DFT results

[rev-vdW-DF2] clean Si0.5Ge0.5(001)-2×1, band of the bend of SiH bonded to two Cl and Si (the lower in wavenumber of 2 such; one mode per cell) at the reacting site after the step SiH2Cl2(g) → SiHCl2* + H* (at the two atoms of one dimer (bare Si and bare Si)), simulation cell of 2.5 nm² (remark: the product may have lower forms): harmonic normal-mode frequency = 711 cm-1
[RPBE] bcc Mo(110) / fluorite PtAl2(110) junction, stacking from bottom to top, 14:4 coincidence cell, strain ≤ 2.5%, close-packed rows rotated by 14° from one crystal to the next (remark: the same calculation in r2SCAN missed its lab check; an idealized interface): Wad (PtAl2 on Mo) = 2.77 J m-2
[vdW-DF2] MoCl5 on clean Ir(111), undissociated, 0.98 molecules/nm²: shortest adsorbate–surface Mo–Ir distance = 2.57 Å
[r2SCAN+rVV10] Pca2_1 Hf0.5Zr0.5O2 (001) slab in vacuum (6 cation layers), polar axis c, Hf and Zr in alternate planes, at -1.5% biaxial strain, with 1 × (OH⁻ added on the positive face and H⁺ added on the negative face) per 26 Å² cell (remark: not checked against measurements): mid-film polar off-centering as a proportion of bulk, measured along the bulk off-centering direction = 106 %, magnitude of the in-plane cation–anion polar displacement at the film center = 0.009 Å, polar shift of the cation sublattice against the anion sublattice at the slab center, toward the positive face = 0.316 Å
[PBE0-D3(BJ)//ωB97X-D3(BJ)] gas-phase dissociative electron attachment e⁻ + ScCl3(SMe2) → ScCl3⁻ + Me2S (remark: not checked against measurements): thermochemical threshold at 0 K = -0.48 eV
[rev-vdW-DF2] cleavage of hydrogen from surface-bound HCHO, with HCO and H both staying adsorbed, on C54-TiSi2(111) terminated by silicon (remark: not checked against measurements): ΔE_rxn (species adsorbed separately) = 0.25 eV
[HSE06 ΔSCF on r2SCAN geometries] amorphous In-Ga-Zn-O (In:Ga:Zn = 2:1:2), O atom (neighbours Ga at 1.92 Å (which has 5 O), Ga at 2.05 Å (5 O), In at 2.40 Å (7 O), In at 2.44 Å (6 O)), pristine, quenched model 1 (remark: not checked against measurements; a learned potential made the glass): EB(O 1s) − ⟨EB(O 1s, defect-free film)⟩ = -0.46 eV
[DFT-r2SCAN] interstitial Sn atom in fluorinated silicate glass (SiOF) containing 7% F, charge state +2, averaged over the lowest-energy site in each cell (remark: this method missed its lab check; the glass is a bond-switching model): distance between Sn and the closest atom = 2.33 Å
[HISS] N-for-O substitution in amorphous Ga-Zn oxide with 1 Ga to every 5 Zn, Fermi level at the conduction band edge, reference states ½N2 and ½O2, oxygen site with original nearest neighbors Ga (1.82 Å) and Zn (1.96, 2.02, 2.38 Å) (remark: a learned potential made the glass; not checked against measurements, and a related check on crystals missed; a single hole may be bound too weakly; one site in one model): defect formation energy, q = 0 = 4.41 eV
[DFT (LDA)] tetragonal (P42/nmc) HfO2 with Gd on 6.25% of the cation sites and compensating vacancies on 1.56% of the O sites, clamped to the polar phase's (111) plane at -2% biaxial strain, in its own lowest orientation, one quasi-random Hf30Gd2O63 cell (remark: not checked against measurements; the tetragonal cell is distorted, and is tetragonal only on average; 4f levels left out): calculated electronic band gap (counting any defect levels) = 4.30 eV
[DFT (LDA)] 5-ML WS2 with AbA/BaB/AcA/BaB/AbA interlayer registry, registry given bottom first, anions in caps (remark: not checked against measurements): ⟨φ⟩_2 − ⟨φ⟩_1 (layer averages of the electrostatic potential at the atoms, numbered from the lowest layer) = 12.2 mV, ⟨φ⟩_3 − ⟨φ⟩_2 (layer averages of the electrostatic potential at the atoms, numbered from the lowest layer) = -76.7 mV, ⟨φ⟩_4 − ⟨φ⟩_3 (layer averages of the electrostatic potential at the atoms, numbered from the lowest layer) = 76.7 mV, ⟨φ⟩_5 − ⟨φ⟩_4 (layer averages of the electrostatic potential at the atoms, numbered from the lowest layer) = -12.2 mV
[DFT-PBEsol] ZrSi2 [Cmcm, no. 63], substitutional Zr on the Si sublattice paired with a single Si vacancy (remark: the same calculation in r2SCAN missed its lab check on diffusion in compounds): migration barrier along c = 2.08 eV, defect formation energy plus migration barrier along the c axis, stoichiometric crystal at 300 °C = 6.31 eV
[rev-vdW-DF2//r2SCAN+rVV10] a-Si3N4 with 4.3 NH2/nm² and 4.3 NH/nm², reaction Mo(CO)6 → MoC6O6(NH2)* (in which the surface's Si-N bond parts, with what it took from the surface in brackets) at a full inhibitor layer of HCOOH (bound by HCOOH + NH2* → CHO2* + NH3; 4.3 per nm²), less one molecule per cell,, supercell area of 1.16 nm² (remark: not checked against measurements; its edge-sharing tetrahedra may be unusually reactive; one patch of a glass that a learned potential made; the slab has a lower form): adsorbed-product state energy with respect to the isolated reactants = -0.61 eV
[DFT (LDA)] Sc-substituted wurtzite GaN (8.33% cation-site substitution), (0001) film, εxx = εyy = +3%, single SQS cell (Ga44Sc4N48), lowest unconstrained switching pathway found, 48 f.u. switched (remark: not checked against measurements): barrier height for polarization switching = 94.6 meV per formula unit
[rev-vdW-DF2//r2SCAN+rVV10] adsorbed SiH3(NiPr2) on amorphous InGaZnO4 at an OH coverage of 6.9 groups per nm², undissociated, 0.86 molecules/nm² (remark: not checked against measurements; one small patch, and a learned potential made the glass; the surface is metastable, as it has a lower form): adsorption energy (negative if bound) = -0.79 eV
[r2SCAN+rVV10] wurtzite AlN with Sc on 27.1% of the cation sites, (0001) film at 0% biaxial strain, one quasi-random Al35Sc13N48 cell (remark: this method missed its lab check): kt^2 = 16.3 %
[DFT-r2SCAN] amorphous In-Ga-Zn oxide (In:Ga:Zn = 2:1:1), Ga atom (bonded to 6 O; 3.79 Å from the defect) at interstitial H (charge +1; as a hydroxyl; nearest metals Zn at 2.2 Å, Ga at 2.4 Å, Zn at 2.4 Å, In at 2.6 Å and In at 2.8 Å) (remark: not checked against measurements; a learned potential made the glass; without the cell's charged background, about 0.2 eV higher per unit of positive charge; with the core hole its sign may differ): initial-state Ga 1s core-level shift (CLS) from the mean Ga binding energy in the defect-free film = 0.04 eV, initial-state gallium 1s core-electron binding energy minus that of the same atom without the defect = 0.05 eV
[ωB97M-V//r2SCAN+rVV10] bulk solid phase of AlF3 [R-3c], etch reaction AlF3(s) + 2 THF(g) → AlF3(THF)2(g) (remark: only r2SCAN+rVV10 has a lab check's verdict): overall reaction energy, normalized per atom removed = 0.72 eV
[HSE06 on r2SCAN+rVV10 geometries] monolayer SnTe in the SnS structure, at +4% strain along the zigzag axis with the other axis held, uniform polarization reversal at fixed lattice (remark: not checked against measurements; not at this method's own saddle): polarization switching barrier = 1.46 meV per 4-atom cell
[rev-vdW-DF2] reaction Rh(EtCp)(cod)(g) + 0.9911 chd(g) → Rh(s) + 2.743 cyclo[C(CHCH3)CHCHCHCH](g) + 1.746 CH4(g), chd: 1,3-cyclohexadiene, cod: 1,5-cyclooctadiene (remark: this method missed its lab check, putting depositions too far uphill): ΔE_elec of reaction = 1.21 eV, thermodynamic driving force as ΔG of reaction at 200 °C, each gas at 1 bar = -1.36 eV, thermodynamic driving force as ΔG of reaction at 300 °C, each gas at 1 bar = -1.84 eV, thermodynamic driving force as ΔG of reaction at 400 °C, each gas at 1 bar = -2.32 eV
[HSE06//r2SCAN+rVV10] single-layer MoS2 after substitution of 11.5 S/nm² by O, cell area 1.40 nm²: modification-induced vacuum level shift, measured against the potential deep inside the slab = 1.70 eV
[r2SCAN on r2SCAN+rVV10 geometries] amorphous phase of Si4O5N2, reaction Si-O + H2O → Si-OH + H-O of one molecule with one Si-O bond, at a typical Si–O–Si linkage of 128°, breaking bond 1.62 Å, target Si bonded to 4 O, leaving O to 2 Si (remark: not checked against measurements; a learned potential made the glass): relative energy ΔE of the reactant complex (free gas + empty glass = 0) = -0.27 eV
[CCSD(T)//ωB97X-D3(BJ)] reaction MoCl(CO)2(g) + e⁻ → Mo(CO)2⁺(g) + Cl(g) + 2e⁻ (remark: not checked against measurements; a large triples correction; a ground state's spin is unsure): thermochemical threshold at 0 K = 11.11 eV
[PBE0-D3(BJ)//ωB97X-D3(BJ)] the gas-phase dissociative electron attachment e⁻ + Rh(SiH3)(CO) → Rh(CO) + SiH3⁻ (remark: not checked against measurements): thermochemical threshold at 0 K = 1.50 eV
[B2GP-PLYP-D3(BJ)//ωB97X-D3(BJ)] the gas-phase dissociative ionization e⁻ + GaH3(AsH3) → GaH3 + AsH3⁺ + 2 e⁻ (remark: not checked against measurements): thermochemical threshold at 0 K = 10.07 eV
[ωB97X-D3(BJ)] transition state of the gas-phase ligand exchange SiH3N(CH3)2 + Al(C2H5)3 → SiH2(CH2CH3)(N(CH3)2) + AlH(C2H5)2, singlet reaction channel: d(Al–H) of the forming bond = 1.69 Å, Mayer bond order of the forming Al-H bond = 0.42
[CCSD(T)//ωB97X-D3(BJ)] CFI⁻ + H dissociation channel of electron attachment to an isolated CHFI molecule (remark: not checked against measurements): thermochemical threshold at 0 K = 1.76 eV
[PBEsol + SOC + Landauer transport] asymmetric (7 -5 10)/(3 -1 22) grain boundary with a misorientation of 64° in C11b WSi2 (remark: the same calculation in r2SCAN missed its lab check on pure metals' clean boundaries; a lower structure may exist; sensitive to the cell, as the crystal has few channels): ASR (area-specific resistance) = 13.5 fΩ m², mean probability of electron backscattering into the (7 -5 10) grain for incidence from that grain = 66.8 %, mean probability of electron backscattering into the (3 -1 22) grain for incidence from that grain = 68.9 %, conductance per area from the Landauer formula = 0.05012 ×10¹⁵ S/m²
[rev-vdW-DF2] reaction Al(CH3)3* → Al(CH3)2* + CH3* on Al-terminated θ-CuAl2(001) precovered with 15.7 Al per nm², A = 1.46 nm² (remark: this method puts whole depositions too far uphill; the surface itself rearranges; an adsorbed state may be short-lived): ΔE_rxn (species adsorbed separately) = -0.34 eV
[B3LYP-D4/C-PCM with no outer waters] aqueous [RhCl5(H2O)]²⁻ ion, oct., spin mult. 1: highest harmonic vibrational frequency = 3746 cm-1
[PBEsol ΔSCF on HSE06 geometries] Al2O3/Al0.25Ga0.75N(0001), O atom (bonded to 3 Al at 1.74 to 1.97 Å; 1.1 Å from the defect's centre; 4.7 Å into the amorphous Al2O3 from the interface at the N face (000-1) of Al0.25Ga0.75N) at an O vacancy (charge +2; 3.9 Å into the amorphous Al2O3 from the interface at the N face (000-1) of Al0.25Ga0.75N) in a stack (remark: atoms' shifts narrowly missed their lab check; one small model of the interface; the glass has partly ordered; includes a wider rearrangement of the stack; atoms move off their sites): O 1s binding energy shift relative to the average inside the defect-free amorphous Al2O3 = 1.08 eV, O 1s binding energy shift due to initial-state effects, relative to the line averaged over the interior of the amorphous Al2O3 before the defect is introduced = 1.03 eV, final-state contribution to the O 1s core-level shift relative to the mean line inside defect-free amorphous Al2O3 = 0.05 eV
[DFT-r2SCAN] Lu-substituted wurtzite AlN (4.17% cation-site substitution), fully relaxed, single Al46Lu2N48 SQS, single domain (remark: the same calculation in r2SCAN+rVV10 missed its lab check): piezoelectric modulus d33 = 5.7 pm/V, piezoelectric modulus d31 = -2.3 pm/V, piezoelectric modulus d15 = -2.6 pm/V, effective piezoelectric coefficient d33,f of a clamped film along c = 4.28 pm/V